{"formula": "bare In0.5Ga0.5As(110)", "case": "surface Ga atom (bonded to 3 As, and to N of the adsorbate; 0.6 Å below the adsorbate-free surface's top heavy atom) beside intact adsorbed NH3, coverage 0.69 per nm²", "xc": "r2SCAN ΔSCF on r2SCAN+rVV10 geometries", "remark": "its lab check passed, but had no case like this; the alloy is an ordered stand-in; its calibration, in a metal, may not carry over", "Ga 2p3/2 BE (vs. E_vac of the adsorbate-free surface, one-point calibration to experiment) [eV]": 1121.83}
{"formula": "a-SiO₂ terminated by OH at an areal density of 4.1 nm⁻²", "case": "band of the antisymmetric Si-O stretch of O bonded to two Si (one mode per cell) at the reacting site after the step O-H* + SiH3(NiPr2) → O-SiH3* + HNiPr2, 1.5 nm² cell", "xc": "rev-vdW-DF2", "remark": "one small patch, and a learned potential made the glass; the product may have lower forms", "average bond length for the stretching mode [Å]": 1.635}
{"formula": "monoclinic HfO₂", "case": "C-Y pair (C_O–Y_Hf), charge 0, spin 1/2, on the O site with 3 Hf at a mean 2.08 Å, about C1 symmetry, nucleus: O with 3 Hf at 2.06 to 2.09 Å, 2.76 Å from the atom with the most spin", "xc": "r2SCAN on HSE06 geometries", "¹⁷O quadrupole coupling constant [MHz]": -0.79, "Voronoi spin population of the atom [electrons]": 0.031}
{"formula": "amorphous In-Ga-Zn oxide (In:Ga:Zn = 2:3:1)", "case": "O atom (bonded to 1 Ga and 3 Zn; 3.01 Å from the defect) at interstitial H (charge -1; as H on metal; nearest metals In at 1.7 Å, Zn at 2.7 Å, Zn at 2.9 Å, Ga at 3.3 Å and Ga at 3.8 Å)", "xc": "HSE06 on r2SCAN geometries", "remark": "such values missed their lab check; a learned potential made the glass; usually not the lowest form at this charge; includes a lasting rearrangement of the glass", "C_Q(¹⁷O) [MHz]": 3.21}
{"formula": "polar orthorhombic (Pca21) HfO2 with Y on 6.25% of the cation sites and V on 6.25% of the cation sites", "case": "stress-free, one quasi-random Hf28Y2V2O64 cell, uniform polarization reversal with the polar and spacer layers swapping roles", "xc": "r2SCAN", "remark": "the same calculation in r2SCAN+rVV10 missed its lab check; another path to the same state is lower; real films switch at far lower fields", "theoretical intrinsic coercivity from the steepest slope of the polarization-reversal path, forward [MV/cm]": 9.0, "theoretical intrinsic coercivity from the steepest slope of the polarization-reversal path, backward [MV/cm]": 14.2}
{"formula": "the reaction SiHCl3* → SiCl3* + H* on Si-terminated C54-TiSi2(111) precovered with 1.7 C6H6 per nm²", "case": "1.82 nm² cell", "xc": "harmonic transition-state theory on optB88-vdW//rev-vdW-DF2", "remark": "the same calculation in rev-vdW-DF2 missed its lab check on clean surfaces' barriers; an adsorbed state may be short-lived; no saddle, as the path falls straight to the products; may be too fast, as any rise to the separated fragments isn't counted", "log10 of the forward rate constant in s⁻¹ at 200 °C": 11.9, "log10 of the forward rate constant in s⁻¹ at 300 °C": 11.9, "log10 of the forward rate constant in s⁻¹ at 400 °C": 12.0}
{"formula": "gaseous InCl(OEt)", "case": "name: chloro(ethoxo)indium", "xc": "G0W0@ωB97X-D3(BJ)//ωB97X-D3(BJ)", "remark": "not checked against measurements", "E_B of occupied level 19 (numbered from the HOMO, degenerate levels grouped) [eV]": 25.3, "E_B of occupied level 20 (numbered from the HOMO, degenerate levels grouped) [eV]": 25.3, "E_B of occupied level 21 (numbered from the HOMO, degenerate levels grouped) [eV]": 30.1}
{"formula": "the aqueous cleavage of the Si-N bond of Si(OH)3-NHSi(OH)3 (a cluster model of silicon nitride) by F⁻ with NH4⁺", "case": "3 further explicit waters, etchant at 1 mol/L, its parts already together, associative path", "xc": "ωB97M-V/SMD//B3LYP-D4", "remark": "this method missed its lab check", "electronic energy change on forming the reactant complex from the isolated reactants [kJ mol⁻¹]": -77.1, "electronic energy change from the separated reactants to the first transition state (forming the Si-F bond) [kJ mol⁻¹]": -51.7, "relative electronic energy of the first intermediate (adduct, separated reactants = 0) [kJ mol⁻¹]": -62.6, "electronic energy of TS2 (H transfer) relative to the separated reactants [kJ mol⁻¹]": -40.4, "ΔE_elec of INT2 (adduct) vs. separated reactants [kJ mol⁻¹]": -80.4, "electronic energy of TS3 (Si-N bond cleavage) relative to the separated reactants [kJ mol⁻¹]": -67.3}